When an extra Ga atom in amorphous InGaZnO4 (Fermi level at mid-gap) is calculated with DFT-r2SCAN (remark: not checked against measurements; a learned potential made the glass), the thermodynamically stable charge state is 3 e.

When Mg$_{i}$ in ZB gallium(III) arsenide (q = +2, defect density 1×10²⁰ cm⁻³, without phonon-carrier scattering) is calculated with PBEsol (partly with r²SCAN force constants) + T-matrix and Boltzmann transport (remark: the same calculation in r2SCAN missed its lab check on dopants that give free carriers; the defect's scattering is probably a little low), the average phonon-defect scattering rate at 0.5 THz is 0.0092 ns⁻¹, the average phonon-defect scattering rate at 1 THz is 0.24 ns⁻¹, the average phonon-defect scattering rate at 1.5 THz is 4.0 ns⁻¹, the average phonon-defect scattering rate at 2 THz is 35 ns⁻¹, the average phonon-defect scattering rate at 3 THz is 70 ns⁻¹ and the average phonon-defect scattering rate at 4 THz is 130 ns⁻¹.

When a surface O atom (bonded to 3 Al; 2.1 Å below the surface's top heavy atom; one of 7 alike) of amorphous Al$_{2}$O$_{3}$ with a surface fluorine density of 7.2 nm⁻² is calculated with PBEsol ΔSCF on r²SCAN+rVV10 geometries (remark: its lab check passed, but had no case like this; one small patch, and a learned potential made the glass; the surface is metastable, as it has a lower form), the O 1s core ionization energy (vacuum-level reference, calibrated using one measured peak) is 537.59 eV and the O 1s binding energy shift relative to the substrate peak is -0.15 eV.

We ran one-shot HSE06 on r²SCAN+rVV10 orbitals and geometries on a free-standing cubic (P$\bar{4}$3m) ZrO$_{2}$(111) slab with 5 cation layers (clean surface, symmetry-constrained) (remark: not checked against measurements; keeps its phase only while its symmetry is held) and found that its surface energy σ (mean of both faces) is 1.09 J/m² and its E − E(bulk monoclinic P21/c) is 432.5 meV per cation.

When the dissociation of adsorbed MoO$_{2}$Cl$_{2}$ into adsorbed MoO$_{2}$Cl and Cl on O-precovered Mo(321) (10.8 O atoms per nm²) (surface cell area 1.11 nm²) is calculated with harmonic transition-state theory on r²SCAN+rVV10//rev-vdW-DF2 (remark: the same calculation in rev-vdW-DF2 missed its lab check on clean surfaces' barriers; the layer rearranges into a higher form than its reference, and a lower one may exist; may be too fast, as any rise to the separated fragments isn't counted; further bonds break past the saddle), the base-10 logarithm of the reaction probability per incident gas molecule at 300 °C, if not blocked by the layer is 0.0.

When SiH$_{2}$F adsorbed at the Ru/Si-terminated (110) face of CsCl-type RuSi is calculated with rev-vdW-DF2 (remark: this method missed its lab check), the ΔE$_{f}$ (vs. HF(g), SiH$_{4}$(g), H$_{2}$(g)) is -2.52 eV.

We ran PW6B95-D3(BJ)//ωB97X-D3(BJ) on the precursor complex in the gas-phase ligand metathesis of TaF$_{5}$ with SiH$_{2}$Cl$_{2}$ giving TaClF$_{4}$ and SiH$_{2}$ClF (calculated as a singlet) (remark: not checked against measurements) and found that its 298 K enthalpy referenced to the isolated reactants is -29.9 kJ/mol.

When antipolar orthorhombic (Pbca) ZrO2 with Sc on 6.25% of the cation sites and compensating vacancies on 1.56% of the O sites (clamped to the polar phase's (001) plane at -1% biaxial strain, in its own lowest orientation, one quasi-random Zr30Sc2O63 cell) is calculated with r²SCAN+rVV10 (remark: not checked against measurements), the min(a$_{pc}$, b$_{pc}$, c$_{pc}$) is 5.009 Å, the intermediate pseudocubic lattice parameter is 5.118 Å and the length of the longest pseudocubic cell edge is 5.208 Å.

We ran ωB97M-V//ωB97X-D3(BJ) on gaseous CuF(vtms) (name: fluoro(vinyltrimethylsilane)copper) (remark: not checked against measurements) and found that its vertical electron affinity is 0.04 eV, its electron affinity E(optimized neutral) − E(optimized anion) is 0.55 eV and its vertical electron detachment energy of the anion is 1.04 eV.

When a Ga atom (bonded to 5 O; 3.17 Å from the defect) at interstitial H (charge -1; as a hydroxyl; nearest metals Ga at 2.3 Å, Zn at 2.8 Å, Ga at 3.0 Å, Ga at 3.1 Å and Ga at 3.1 Å) in a-GaZnO (Ga:Zn = 5:1) is calculated with LAK on r²SCAN geometries (remark: such values missed their lab check; a learned potential made the glass; metals trap two of the electrons, and in HSE06 such forms are almost never as stable as charge +1), the ⁷¹Ga NMR quadrupolar coupling parameter C_Q is 19.9 MHz.

We ran DD-PBE0 on r²SCAN geometries on an extra In atom in organosilicate glass (SiCOH) with two methyl groups to three Si (charge 0, mean over cells' lowest sites) (remark: not checked against measurements; the glass is a bond-switching model) and found that its E$_{sol}$ (ref. free In atom) is 0.02 eV.

When a Ga atom (bonded to 4 O; 3.02 Å from the defect) at interstitial H (charge +1; as a hydroxyl; nearest metals In at 2.6 Å, In at 2.6 Å, Zn at 2.8 Å, Ga at 3.0 Å and Ga at 3.0 Å) in InGaZnO$_{4}$ in a low-density amorphous state at 5.53 g/cm³ is calculated with LAK on r²SCAN geometries (remark: such values missed their lab check; a learned potential made the glass), the ⁷¹Ga NMR quadrupolar coupling parameter C_Q is 18.8 MHz.